crystal	space group	theory	result
LiNbO3-type zinc metastannate	R3c, No. 161	r²SCAN+rVV10	G-modulus 85 GPa; E-modulus 224 GPa
CoIr2Te6	C2/m	DFT (r2SCAN)	formation enthalpy -0.27 eV/atom